First-principles data

1. amorphous Nb2O5, reaction Nb-O + H2O → Nb-OH + H-O of one molecule with one Nb-O bond, at one 1.91 Å bond picked as typical, with the attacked Nb bonded to 5 O, and the leaving O to 2 Nb at an angle of 151° to the bond: r²SCAN+rVV10 (remark: this method missed its lab check on reaction energies; a learned potential made the glass; other bonds change too; the search is unsure in glasses with a metal; the attacked bond doesn't fully break) reaction energy (from the free gas and the empty glass, negative if favourable) -0.59 eV
2. MoO(NH₂)Cl₂* → MoO(NH₂)Cl* + Cl* on the Mo/N-terminated β-Mo₂N(001) surface: optB88-vdW//rev-vdW-DF2 (remark: this method puts whole depositions too far uphill) reaction energy (each species adsorbed separately) 0.29 eV
3. CH* → C* + H* on Ru(10-15): RPBE//rev-vdW-DF2 (remark: not checked against measurements) reaction energy (each species adsorbed separately) 0.01 eV
4. bare tungsten(110), reaction HfCp(NMe2)3 → C11H22HfN3* + H* (by C-H scission; HfCp(NMe2)3 = (cyclopentadienyl)tris(dimethylamido)hafnium) at a full inhibitor layer of trimethoxy(phenyl)silane (bound by SiPh(OMe)3 → SiC9H13O3* + ½ H2; 1.3 per nm²), 1.48 nm² cell: rev-vdW-DF2//r²SCAN+rVV10 (remark: not checked against measurements; other bonds change too) reaction energy (from the separated reactants to the adsorbed products) -1.38 eV